Q: What does r2SCAN give for Ti2TaMoNi2 in P4mm (remark: without LO-TO splitting)?
A: The top zone-centre optical mode is 260 1/cm.

Task: estimate the rev-vdW-DF2 result for In2S2Te in R3m (uniaxial strain ε = -1.5% along [0001]).
Answer: computed bandgap energy 0.00 eV

Task: estimate the PBEsol result for Hg3BiI3 in Pm (uniaxial strain ε = -4.5% along [010]) (remark: doubtful: two programs disagree under PBEsol).
Answer: k at 589 nm 1.435

Q: What does HSE06+D3(BJ) give for 2H-NbTe2?
A: The E_form is -0.53 eV atom⁻¹.

Q: What does LDA give for Co4Au5In in P4/mmm?
A: The magnetization M is 0.63 μB per atom.

Q: What does HSE06 give for TiV2W in Immm (remark: without LO-TO splitting)?
A: The top zone-centre optical mode is 283 1/cm.

Task: estimate the PBEsol result for Ti3Al in P63/mmc (-1% biaxial strain in the (11-20) plane).
Answer: strain energy 2.176 meV per atom and half-trace of the in-plane stress tensor (compression negative) -2.272 GPa

Q: What does PBEsol give for Mn5CoNi in R3m ((0001) plane strained biaxially by -1%)?
A: The atomic volume is 10.1 Å³/atom.

Q: What does r2SCAN give for Ni3In2Sn3 in R-3m?
A: The computed bandgap energy is 0.00 eV.

Q: What does r2SCAN give for ScIn3S6 in R-3 ((10-10) plane strained biaxially by -1%)?
A: The cell length a is 6.604 Å, the c lattice constant is 34.98 Å, the mass per unit volume is 4.432 g/cm³, the mean nearest-neighbour distance is 2.548 Å, the min. Sc–1NN distance is 2.549 Å and the largest Sc–ligand distance in the first coordination shell is 2.616 Å.

Q: What does HSE06 give for PdNi2Si2 in I4/mmm?
A: The computed bandgap energy is 0.00 eV.

Task: estimate the HSE06+D3 result for C8H12S4 in P-1 (external pressure of 1.5 GPa).
Answer: atomic volume 10.1 Å³/atom

Task: estimate the PBEsol result for Cu4NiSi2S7 in C2 (external pressure of 3 GPa).
Answer: electronic density of states near the Fermi level (within about 0.4 eV) 0.447 states/eV per atom, spin polarization near the Fermi level -14.14 % and maximum site-projected spin moment 0.585 μB

Q: What does r2SCAN give for Sc6ZnS2 in P-6?
A: The atomic volume is 19.0 Å³/atom.

Task: estimate the PBEsol+SOC result for Ag2UF6 in P-62m.
Answer: magnetization M 0.18 μB per atom

Task: estimate the r2SCAN result for Ba2MnZnO2SeS in P3m1 (alternating spin-up and spin-down (0001) planes).
Answer: magnetization M 0.00 μB per atom

Task: estimate the HSE06 result for Sc3Pt4Zn2 in C2/m.
Answer: E_form -1.13 eV atom⁻¹

Task: estimate the MS0 result for Ba2CdIn7 in P-4m2 (remark: doubtful: it includes the strain energy of another functional's geometry).
Answer: E_form -0.48 eV atom⁻¹

Q: What does PBEsol give for Cs2YScS4 in P-3m1?
A: The low-frequency dielectric constant is 14.2.

Task: estimate the HSE06 result for V4TiC5 in R-3m (-2% biaxial strain in the (0001) plane).
Answer: electronic density of states near the Fermi level (within about 0.2 eV) 0.248 states/eV per atom, strain energy 17.33 meV per atom and half-trace of the in-plane stress tensor (compression negative) -15.94 GPa

Q: What does rev-vdW-DF2 give for AgAuS in Ima2 (P1 ordering, 50% unlike pairs)?
A: The atomic volume is 22.6 Å³/atom.

Task: estimate the SevenNet-0 (machine-learned potential) result for WMn2Ge in P4/mmm (+2.25% biaxial strain in the (001) plane) (remark: doubtful: it relaxed to a cell whose proportions differ from the given one's by over 8%).
Answer: atomic volume 13.7 Å³/atom

Task: estimate the r2SCAN+SOC result for Ru3PtNiAl5 in P4mm ([001]–[100] shear strain: +4.5%).
Answer: electronic density of states near the Fermi level (within about 0.2 eV) 0.381 states/eV per atom

Task: estimate the HISS result for RhPdIn2 in Fm-3m.
Answer: computed bandgap energy 0.00 eV